Simulation summary

reaction Ni(iPr-dad)2* → Ni(iPr-dad)* + iPr-dad* on Al/Ni-terminated NiAl(110) precovered with 12.2 Al per nm², 1.64 nm² cell, iPr-dad: 1,4-diisopropyl-1,4-diazabutadiene; RPBE//rev-vdW-DF2 (remark: the barrier may be too high, as the path starts above the reactants' lowest state; no saddle was found on the path; the reactant is unbound in this method, so this means little); energy of the proposed path's top above the adsorbed reactant 1.87 eV